Within r²SCAN, La3YIn4S12 [Pm] is found to have a reciprocal of the direction-averaged inverse hole effective mass of 0.620 m_e and a largest normal-mode wavenumber at the simulation cell's Brillouin-zone center of 325.7 cm^-1. Within r²SCAN, B2NP [P-4m2] is found to have a reciprocal of the direction-averaged inverse hole effective mass of 0.308 m_e. YMg2SbO6 [R3] was studied in r²SCAN (remark: doubtful), where its reciprocal of the direction-averaged inverse hole effective mass equals 3.779 m_e. CdSnS3 [R-3] was studied in r2SCAN+SOC, where its reciprocal of the direction-averaged inverse hole effective mass equals 0.805 m_e. Sr2La2Ag2SeS5 [Cm] was studied in r²SCAN, where its reciprocal of the direction-averaged inverse hole effective mass equals 0.562 m_e, its largest normal-mode wavenumber at the simulation cell's Brillouin-zone center equals 289.8 cm^-1 and its mixing energy relative to SrLaAgSe3 and SrLaAgS3 in the C2/m structure equals 10.49 meV atom⁻¹. BaHBrCl [Pm] was studied in GGA-PBEsol (remark: doubtful), where its reciprocal of the direction-averaged inverse hole effective mass equals 1.026 m_e. Within MS0, Pb3Hg2ZnS6 [P3m1] is found to have a reciprocal of the direction-averaged inverse hole effective mass of 0.301 m_e. Within PBEsol+D3, Al4NP3 [P-4m2] is found to have a reciprocal of the direction-averaged inverse hole effective mass of 0.366 m_e. Within HLE17, Cu2InAlSSe3 [P1] is found to have a reciprocal of the direction-averaged inverse hole effective mass of 0.590 m_e. Within MN15-L, In3AlP3Sb [R3m] is found to have a reciprocal of the direction-averaged inverse hole effective mass of 0.227 m_e. YAgSSe [Cmm2] was studied in GGA-PBEsol, where its reciprocal of the direction-averaged inverse hole effective mass equals 0.548 m_e, its polycrystalline shear modulus in the Voigt-Reuss-Hill approximation equals 30.23 GPa, its modulus of elasticity (Hill average) equals 78.35 GPa, its relative energy E_rel (reference: P21 structure) equals 1.73 meV atom⁻¹ and its νH equals 0.296. Within r²SCAN, AlInV2O8 [C2/m] (remark: doubtful) is found to have a reciprocal of the direction-averaged inverse hole effective mass of 2.038 m_e. TlInSe2O6F2 [Pm] was studied in GGA-PBEsol, where its reciprocal of the direction-averaged inverse hole effective mass equals 1.356 m_e and its largest normal-mode wavenumber at the simulation cell's Brillouin-zone center equals 814.1 cm^-1. Al4As3Sb [Amm2] was studied in DFT-LDA, where its reciprocal of the direction-averaged inverse hole effective mass equals 0.214 m_e, its polycrystalline shear modulus in the Voigt-Reuss-Hill approximation equals 39.62 GPa, its modulus of elasticity (Hill average) equals 99.67 GPa, its νH equals 0.258 and its theoretical Vickers hardness (Hv, empirical model) equals 5.982 GPa. Within GGA-PBEsol, Pb2CaS3 [P-3m1] is found to have a reciprocal of the direction-averaged inverse hole effective mass of 0.239 m_e, a polycrystalline shear modulus in the Voigt-Reuss-Hill approximation of 33.81 GPa, a modulus of elasticity (Hill average) of 85.53 GPa, a single-crystal elastic constant C11 of 101.0 GPa and a single-crystal elastic constant C12 of 32.49 GPa. Within r²SCAN, Li2BaTe2 [I4/mmm] is found to have a reciprocal of the direction-averaged inverse hole effective mass of 0.540 m_e. Li2Al2S3Se [C2] was studied in r²SCAN (remark: doubtful), where its reciprocal of the direction-averaged inverse hole effective mass equals 0.770 m_e. Within TASK, AuRhS2 [R-3m] is found to have a reciprocal of the direction-averaged inverse hole effective mass of 0.686 m_e. Cu2ZnHfS4 [I-42m] was studied in HSE (remark: doubtful), where its reciprocal of the direction-averaged inverse hole effective mass equals 3.397 m_e. InGaGe2O7 [Imma] was studied in r2SCAN+D3(BJ), where its reciprocal of the direction-averaged inverse hole effective mass equals 1.740 m_e and its largest normal-mode wavenumber at the simulation cell's Brillouin-zone center equals 894.2 cm^-1. Sr3PbS4 [P4/mmm] was studied in GGA-PBEsol, where its reciprocal of the direction-averaged inverse hole effective mass equals 0.219 m_e, its polycrystalline shear modulus in the Voigt-Reuss-Hill approximation equals 32.73 GPa, its modulus of elasticity (Hill average) equals 81.90 GPa, its single-crystal elastic constant C11 equals 98.30 GPa and its single-crystal elastic constant C12 equals 48.41 GPa. Within optB88-vdW, diphosphorus pentaselenide [Fdd2] (remark: doubtful) is found to have a reciprocal of the direction-averaged inverse hole effective mass of 2.110 m_e. Within r²SCAN, InGaAl2P2Sb2 [P2] is found to have a reciprocal of the direction-averaged inverse hole effective mass of 0.218 m_e, a largest normal-mode wavenumber at the simulation cell's Brillouin-zone center of 377.5 cm^-1 and a mixing energy relative to InAlPSb and GaAlPSb in the P2221 structure of 7.074 meV atom⁻¹. Within r²SCAN, BeCd2HgTe4 [I-42m] is found to have a reciprocal of the direction-averaged inverse hole effective mass of 0.217 m_e, a largest normal-mode wavenumber at the simulation cell's Brillouin-zone center of 413.9 cm^-1 and a mixing energy relative to BeCd3Te4 and BeHg3Te4 in the I-42m structure of 0.560 meV atom⁻¹.